Calculated properties

According to r²SCAN+rVV10, pseudomorphic Co/Pd(110) (remark: this method missed its lab check on wetting; the slab's magnetism may be an artefact; two layers have merged into one denser, buckled layer; the reference is hcp Co, though this method puts fcc lower) has an energy change per atom on transferring metal from its unstrained bulk to monolayer 3 of -0.38 eV. At the r2SCAN level, a F$_{\mathrm{O}}$ center in ordered Hf$_{0.5}$Zr$_{0.5}$O$_2$ (space group #7) (polar orthorhombic phase, Hf and Zr in alternate (001) planes, charge +1, at a 3-fold site of O, C1 symmetry, atom: the defect's F, with 2 Hf, 1 Zr and 2 O as neighbours) shows an on-site force constant along the stiffest axis (all other atoms fixed) of 13.4 eV/Å², a middle eigenvalue of the on-site force-constant matrix with all other atoms held fixed of 6.72 eV/Å² and a smallest eigenvalue of the on-site force-constant matrix with all other atoms held fixed of 3.70 eV/Å². At the transition-state theory on r²SCAN+rVV10 level, the reaction N-H* + Hf(MeCp)2Me(OMe) → N-Hf(MeCp)2Me* + MeOH (Hf(MeCp)2Me(OMe) = methoxo(methyl)bis(methylcyclopentadienyl)hafnium) at a full inhibitor layer of acetic acid (bound by AcOH + NH2* → C2H3O2* + NH3; 4.3 per nm²), less one molecule per cell, on amorphous Si3N4 with 4.3 NH2 and 4.3 NH per nm² (1.16 nm² cell, gas at 10 Pa) (remark: not checked against measurements; a spectator ligand has slipped on or left its metal; its edge-sharing tetrahedra may be unusually reactive; one patch of a glass that a learned potential made; the slab has a lower form; with estimated vibrations) shows a log10 of the pre-exponential factor for the reaction from the adsorbed state in s⁻¹ at 250 °C of 9.8 and a log10 of the rate constant from the adsorbed state in s⁻¹ at 250 °C of -13.2. According to r²SCAN+rVV10, rutile-type TiO$_2$ with 1 In and 1 V substituted on the Ti sublattice per 8-formula-unit cell (lowest arrangement found, stress-free, space group P1, the ideal rutile cell's axes a ≤ b) (remark: not checked against measurements; the cell is polar, so this may be a frozen ferroelectric's response; undoped rutile TiO2 comes out much too soft; includes local shifts around the defects) has a polarization estimated from nominal ionic charges of 16.4 μC/cm2. According to ωB97M-V//PBE0-D3(BJ), the gas-phase reaction Sn(iPr)(NMe2)3 + NH3 → Sn(iPr)(NH2)(NMe2)2 + HNMe2 (remark: not checked against measurements) has an enthalpy change of the reaction at 298 K of 2.7 kJ/mol, a reaction Gibbs free energy at 298 K and 1 bar of -8 kJ/mol, a reaction Gibbs free energy at 500 K and 1 bar of -16 kJ/mol and a reaction Gibbs free energy at 700 K and 1 bar of -25 kJ/mol. According to LC-ωPBE-D3(BJ)/SMD//B3LYP-D4, the breaking of the silicon-silicon bond in Si(SiH$_3$)$_2$(OH)-SiH$_3$ (a molecular model of silicon) by liquid water (3 further explicit waters, in pure water, associative path) (remark: this method missed its lab check; the change with temperature is unreliable) has a log10(k$_{Eyring}$/s⁻¹) per bond at 80 °C in pure water of -6.1 and a log10(k$_{Eyring}$/s⁻¹) per bond at 160 °C in pure water of -4.1. According to r²SCAN+rVV10, a shorted capacitor of wurtzite Al0.67Sc0.33N (0001) between Al(111) electrodes (8 cation planes thick, ordered alloy with zigzag chains of the rarer cation, fcc Al strained to fit the film, abrupt single-domain model, with 1 N removed and 1 O added for each outermost cation at its top interface, polarized toward the top interface, planes counted from the interface that the polarization points away from) (remark: not checked against measurements; an electrode reconstructed) has a PDOS of cation plane 7 at the Fermi level of 0.014 per eV per cation and a PDOS of cation plane 8 at the Fermi level of 0.21 per eV per cation. According to PBEsol, a C$_{\mathrm{Si}}$ center in TiSi$_2$ (space group #63) (the 4c Si site whose nearest neighbor is Si at 2.51 Å) (remark: not checked against measurements) has a relative formation energy of C (most stable site = 0) under extreme Ti-rich conditions, at which a native defect forms at no energy cost of 1.16 eV, a relative formation energy of C (most stable site = 0) under extreme Si-rich conditions, at which a native defect forms at no energy cost of 1.85 eV and a ΔE$_f$ relative to the most stable C site (midpoint chemical potentials) of 1.16 eV. At the PBEsol level, Gd-substituted wurtzite GaN (16.7% cation-site substitution) ((0001) film at -2% biaxial strain, one quasi-random Ga40Gd8N48 cell, single domain) (remark: the same calculation in r2SCAN+rVV10 missed its lab check) shows a d$_{33}$,f along the film normal of 2.42 pm/V. At the RPBE//rev-vdW-DF2 level, the reaction RuCl2(CO)2* → RuCl(CO)2* + Cl* on Ru/Si-terminated CsCl-type RuSi(110) (remark: this method puts whole depositions too far uphill) shows a reaction energy with each species adsorbed separately of -0.06 eV. According to transition-state theory on rev-vdW-DF2//r²SCAN+rVV10, the reaction [C4H9S]* + HfCp(NMe2)3 → NMe2* + [C4H9S]Hf(C5H5)(NMe2)2 (HfCp(NMe2)3 = (cyclopentadienyl)tris(dimethylamido)hafnium) at a full inhibitor layer of butanethiol (bound by BuSH → C4H9S* + ½ H2; 6.1 per nm²), less one molecule per cell, on clean (111) facet of Cu (1.48 nm² cell, gas at 10 Pa) (remark: not checked against measurements; a surface atom is drawn up, over an unknown barrier; an inhibitor lifts off the surface, over an unknown barrier; from a constrained structure, not a true saddle; with estimated vibrations) has a log10 of the rate constant from the adsorbed state in s⁻¹ at 250 °C of -17.7. At the RPBE level, Ti_5 cluster adsorbed on Mo(110) (unreacted with the surface) (remark: the same calculation in r2SCAN+rVV10 missed its lab check) shows an energy of the heaped or upright form less the flat-lying form of 1.65 eV. At the r²SCAN+rVV10 on rescaled rev-vdW-DF2 geometries level, Sn in place of one Mo atom 0.6 Å below the Si-terminated Mo3Si(110) surface (remark: the same calculation in rev-vdW-DF2 missed its lab check on pure metals) shows a substitutional defect formation energy with chemical potentials from solid α-Sn and solid Mo of 1.05 eV and a seg. energy (ref. like site at depth 4.1 Å, negative favors this site) of -1.90 eV. At the PW6B95-D3(BJ)//ωB97X-D3(BJ) level, the pre-reaction complex for the gas-phase abstraction reaction WOCl$_4$ + SiCl$_3$ → WOCl$_3$ + SiCl$_4$ (doublet) (remark: not checked against measurements; strong spin-orbit coupling is left out) shows a relative enthalpy at 298 K (vs. separated reactants) of -33.6 kJ/mol. According to r2SCAN, a Ga atom (neighbours O at 1.79, 1.86, 1.89 and 1.90 Å; nearest metal Ga at 2.96 Å; 5.03 Å from the defect) at an O vacancy (charge +1; the missing O was bonded to 1 Ga and 2 Zn; nearest metals Zn at 1.6 Å, Zn at 2.0 Å, Ga at 2.8 Å, Ga at 3.2 Å and Ga at 3.4 Å) in a-GaZnO (Ga:Zn = 1:1) (remark: a learned potential made the glass; this form is never the stable one in HSE06) has a s-channel spin population in the atom's projector augmented-wave sphere of 0.002 electrons, a p contribution to the atom's net spin in its projector augmented-wave (PAW) sphere of 0.002 electrons and a n$_d$↑ − n$_d$↓ in the atom's PAW sphere of 0.000 electrons. At the LC-ωPBE-D3(BJ)/SMD//B3LYP-D4 level, NH$_3$-assisted hydrolysis of the Zr–O bond in the ZrO$_2$ cluster model Zr(OH)$_3$-OZr(OH)$_3$ in aqueous solution (3 further explicit waters, etchant at 1 mol/L, hydrolysis) (remark: this method missed its lab check; the change with temperature is unreliable; rough, as its top isn't a saddle; the metal has fewer neighbors than in many solids, so may react far more easily than its film; the metal may hold too few waters; ωB97M-V's barriers on metals are below measured ones; forms with a further bridge, which can be much lower, were left out) shows a log₁₀(k$_{TST}$/s⁻¹) per bond (80 °C, [etchant] = 1 M) of 5.7. At the HSE06 at r²SCAN's lattice level, a N$_{\mathrm{i}}$ center in monoclinic HfO$_2$ (charge +1, C1 symmetry, local vibrational mode: the only one) (remark: its lab check passed, but had no case like this) shows a harmonic vibrational frequency of 945 1/cm. According to PBE0-D3(BJ)//ωB97X-D3(BJ), the dissociative attachment of a free electron to MoO$_2$HCl (gas phase, products MoO$_2$Cl⁻ and H) (remark: not checked against measurements; a ground state's spin is unsure) has a 0 K thermochemical threshold energy of 0.38 eV. According to transition-state theory on r²SCAN+rVV10, the reaction [C4H10O3P]* + Ru(tmm)(CO)3 → [C4H10O3P]Ru(tmm)(CO)2* + CO (Ru(tmm)(CO)3 = tricarbonyl(trimethylenemethane)ruthenium) at a full inhibitor layer of butylphosphonic acid (bound by BuPO3H2 + OH* → PC4H10O3* + H2O; 5.6 per nm²), less one molecule per cell, on Cu2O(100) with 5.6 bridging OH per nm² (a model of copper's native oxide) (1.43 nm² cell, gas at 10 Pa) (remark: not checked against measurements; from a constrained structure, not a true saddle; other bonds change too; the reference layer relaxed to a lower form; with estimated vibrations) has a log10 of the pre-exponential factor for the reaction from the adsorbed state in s⁻¹ at 250 °C of 12.4 and a log10 of the rate constant from the adsorbed state in s⁻¹ at 250 °C of -31.4. According to harmonic transition-state theory on optB88-vdW//rev-vdW-DF2, the dissociation of adsorbed RhCl(CO)$_2$ to adsorbed RhCl(CO) and CO on the Rh(111) surface with NH preadsorbed at a coverage of 6.0 nm⁻² (1.01 nm² cell) (remark: the same calculation in rev-vdW-DF2 missed its lab check on clean surfaces' barriers; the layer rearranges into a higher form than its reference, and a lower one may exist; may be too fast, as any rise to the separated fragments isn't counted) has a 200 °C forward rate constant, log10(k/s⁻¹) of 8.9, a 300 °C forward rate constant, log10(k/s⁻¹) of 9.6, a 400 °C forward rate constant, log10(k/s⁻¹) of 10.1 and a log10 of the reactive sticking coefficient at 300 °C, neglecting site blocking by the layer of 0.0. At the HSE06 on r²SCAN geometries level, an O atom (neighbours Ga at 1.84 Å (which has 4 O), Ga at 1.84 Å (3 O), In at 2.19 Å (6 O); 2.59 Å from the defect) at an O vacancy (charge +1; the missing O was bonded to 3 Ga; nearest metals Ga at 1.7 Å, Ga at 1.8 Å, Ga at 2.3 Å, Ga at 2.7 Å and Ga at 3.4 Å) in a-InGaO (In:Ga = 1:5) (remark: not checked against measurements; a learned potential made the glass; the structure isn't a minimum in HSE06; this form is never the stable one in HSE06) shows a ¹⁷O isotropic hfcc of -48.5 MHz, an oxygen-17 principal hyperfine parameter A of smallest magnitude of -36.5 MHz, a principal ¹⁷O HFCC (middle in magnitude) of -37.0 MHz and an oxygen-17 principal hyperfine parameter A of largest magnitude of -71.9 MHz. At the B2GP-PLYP-D3(BJ)//ωB97X-D3(BJ) level, the gas-phase electron-impact dissociative ionization Mo(CO)5(PF3) + e⁻ → CO⁺ + Mo(CO)4(PF3) + 2e⁻ (remark: not checked against measurements) shows a 0 K thermochemical threshold energy of 15.83 eV. At the PBE0-D3(BJ)//ωB97X-D3(BJ) level, the gas-phase dissociative ionization e⁻ + SnMe(NMe2)2 → Sn(NMe2)2 + CH3⁺ + 2 e⁻ (remark: not checked against measurements) shows a 0 K thermochemical threshold energy of 10.98 eV. According to r²SCAN+rVV10, a surface O atom (bonded to H and Si, and to Zr of the adsorbate; level with the adsorbate-free surface's top heavy atom) beside the adsorbed product of the step O-Zr(NMe2)3* + H2O → O-Zr(NMe2)2(OH)* + HNMe2 (earlier: Zr(NMe2)4 binds at O-H and loses NMe2 as HNMe2) on OH-terminated α-cristobalite SiO$_2$(101) bearing 4.9 single Si–OH groups per square nanometer (coverage 0.61 per nm²) (remark: the product may have lower forms) has a bonded O–H distance of 0.97 Å, a bonded O–Si distance of 1.65 Å and a bond length between surface O and adsorbate Zr of 2.43 Å.